First-principles data

r²SCAN predicts that H in an interstitial position in AlIr<sub>3</sub>Ru<sub>2</sub>Si<sub>3</sub>Zn in #12 has a change in total magnetization of the cell upon insertion of one H atom of 0.00 μB. r²SCAN gives InGa5(OH)6F12 in P-3 a magnetization M of 0.00 μB/atom. r²SCAN gives I<sub>12</sub>O<sub>7</sub>Pb<sub>7</sub>Ti<sub>3</sub> in #147 a theoretical band gap E<sub>g</sub> of 2.59 eV. r²SCAN gives the (310) surface of Ti4NiCd4 in I4/mmm a surface energy γ of 1.40 J/m². G₀W₀@r2SCAN predicts that AsGaGeO<sub>6</sub> in #149 has a bandgap calculated with G0W0 of 4.50 eV. r²SCAN predicts that AlGa<sub>2</sub>Ta in #139 has a magnetization M of 0.00 μB/atom. r²SCAN predicts that a neutral O vacancy in AcRuO3 in Pnma (O-rich) has a formation energy of 4.21 eV. r²SCAN gives HfN<sub>4</sub>Ti<sub>3</sub> in #65 a bulk elastic modulus of 285 GPa. r²SCAN gives Hf<sub>4</sub>N<sub>5</sub> in #12 a ΔH<sub>f</sub> of -1.83 eV atom⁻¹. r²SCAN predicts that Ca<sub>4</sub>Hf<sub>3</sub>NiO<sub>12</sub> in #2 (element: O) has a surface oxygen vacancy formation energy of -0.16 eV. r²SCAN predicts that a neutral O-site vacancy in AsGaO<sub>6</sub>Si in #149 has a change in net spin moment caused by a single vacancy of 0.00 μB. r²SCAN gives GeN<sub>2</sub>Zr<sub>4</sub> in #63 a volumetric mass density of 7.09 g/cm^3, an energy above the lowest-energy combination of other phases of 71 meV per atom, a cohesive energy per atom of 6.59 eV atom⁻¹ and a total DOS at the Fermi energy of 0.40 per eV per atom. HSE gives Sr7Si21N32 in Pm a theoretical band gap E<sub>g</sub> of 3.47 eV. r²SCAN gives Ti3AlB3Sb in P-6m2 a ΔH<sub>f</sub> of -0.75 eV atom⁻¹. r2SCAN+rVV10 gives N<sub>4</sub>Sc<sub>5</sub> in #166 a bulk elastic modulus of 157 GPa. r²SCAN gives the (221) L12 Al<sub>3</sub>Y surface a WF of 3.83 eV. r²SCAN predicts that the (11-20) Al<sub>2</sub>O<sub>6</sub>W surface in #162 has a surface energy γ of 1.48 J/m². r²SCAN predicts that Hf<sub>12</sub>O<sub>23</sub> in #1 has a volumetric mass density of 10.08 g/cm^3, an energy above the lowest-energy combination of other phases of 31 meV per atom and a cohesive energy per atom of 7.77 eV atom⁻¹. r2SCAN+U gives MgO<sub>4</sub>V<sub>3</sub> in #139 a mean atomic volume of 9.9 Å3/atom. r²SCAN gives the (010) AgHgPd<sub>4</sub>Y surface in #65 a WF of 4.56 eV. r²SCAN gives AlCaLiMg<sub>2</sub>N<sub>4</sub>Sr in #12 a mean atomic volume of 12.8 Å3/atom. HSE gives Na5Au3Hf4O12 in Cmcm a theoretical minimum vertical gap between the valence and conduction bands of 3.31 eV and a theoretical band gap including spin-orbit coupling of 3.12 eV. r²SCAN gives CuF<sub>6</sub>K<sub>3</sub> in #206 a mean atomic volume of 17.3 Å3/atom. the study of adsorption in HSE06 (starting from r2SCAN's structures) predicts that the (023) N<sub>4</sub>Ta<sub>2</sub>Zr surface in #63 has a HSE06 adsorption energy of H of -1.18 eV.